Within rev-vdW-DF2//r2SCAN+rVV10, the reaction Hacac → C5H7O2* + H* (by C-H scission, with further changes of bonds; Hacac = acetylacetone (enol)) on clean (001) surface of C54-TiSi$_2$ (1.57 nm² surface unit cell) (remark: not checked against measurements; other bonds change too; the slab has a lower form) is found to have a reaction energy (from the separated reactants to the adsorbed products) of -1.03 eV.

tetragonal BaNi$_2$As$_2$ (r²SCAN geometry) was studied in GGA-PBEsol, where its mean Fermi velocity equals 4.82 ×10⁵ m/s.

Within HSE06 on r2SCAN geometries, an O atom (neighbours Ga at 1.81 Å (which has 3 O), Ga at 1.89 Å (4 O), In at 2.20 Å (5 O); 3.29 Å from the defect) at an O vacancy (charge +1; the missing O was bonded to 2 In and 1 Ga; nearest metals In at 1.8 Å, Ga at 2.0 Å, Zn at 3.0 Å, In at 3.1 Å and Ga at 3.4 Å) in a-InGaZnO$_4$ at a low density of 4.75 g/cm³ (remark: not checked against measurements; a learned potential made the glass; this form is never the stable one in HSE06) is found to have an isotropic ¹⁷O hyperfine coupling of -24.2 MHz, a principal ¹⁷O hyperfine value (smallest in size) of -11.8 MHz, a principal ¹⁷O hyperfine value (middle in size) of -12.2 MHz and a principal ¹⁷O hyperfine value (largest in size) of -48.5 MHz.

gaseous Se(iPr) (name: isopropylselenium) was studied in PBE0-D3(BJ)//ωB97X-D3(BJ) (remark: not checked against measurements), where its vertical ionization energy equals 8.52 eV, its adiabatic ionization energy equals 8.46 eV, its vertical electron affinity equals 1.72 eV, its adiabatic electron affinity equals 1.79 eV and its anion vertical detachment energy equals 1.81 eV.